{"compound": "amorphous phase of InGaZnO4 (3 K/ps quench)", "system": "O atom (bonded to 3 In and 1 Ga; 3.47 Å from the defect) at interstitial H (charge -1; as H on metal; nearest metals In at 1.8 Å, Ga at 1.9 Å, Ga at 2.5 Å, Ga at 2.8 Å and In at 3.8 Å)", "method": "r²SCAN", "remark": "such values missed their lab check; a learned potential made the glass; usually not the lowest form at this charge; includes a lasting rearrangement of the glass", "C_Q (e²qQ/h) of ¹⁷O [MHz]": -2.51, "EFG tensor asymmetry": 0.17}